Within HSE06 on r2SCAN+rVV10 geometries, a free-standing (112) slab of tetragonal (P42/nmc) HfO2 with 8 cation layers (planes indexed in a 3.6 Å × 3.6 Å × 5.2 Å cell, peroxide-type O adatom coverage of 1 per 36 Å² cell on each face) (remark: not checked against measurements) is found to have a magnitude of the difference between its faces' vacuum levels of 0.00 eV.